formula  space group  system  method  result
MnCs2Cl6  Fm-3m, cubic  -  r²SCAN+U+rVV10  calculated band gap 1.25 eV
Na3VO4  Pmn21  -  r²SCAN  electronic permittivity by r2SCAN 2.55
ScV6Ge6  P6/mmm  -  r²SCAN  density 6.70 g/cm³; cohesive energy 4.72 eV/atom; states at Fermi level 0.23 per eV per atom
layered TiLiO2  R-3m, rhombohedral  NM calculation  r²SCAN  formation energy -2.83 eV per atom
Rb3Mo7S14F3  P-1  -  r²SCAN+rVV10  density 4.25 g/cm³; energy above competing phases 50 meV/atom; cohesive energy 4.71 eV/atom
RhIrSi  Pnma  -  GGA-PBE  net magnetic moment 0.00 μB per atom
chalcopyrite magnesium silicon nitride  -  -  HSE  formation energy -1.22 eV per atom
Mg2KRbF6  P4/mmm, tetragonal  -  PBE0  net magnetic moment 0.00 μB per atom
Ni2CoB2  C2/m, monoclinic  -  r²SCAN  density 7.94 g/cm³; cohesive energy 5.55 eV/atom
NiCdF4  P2/c, monoclinic  -  r²SCAN+U  volume 12.8 Å³ per atom
ThSeO3F2  P-1, triclinic  -  r²SCAN+rVV10  formation energy -2.87 eV per atom
MgAlH8B  P2, monoclinic  -  HSE  calculated band gap 4.40 eV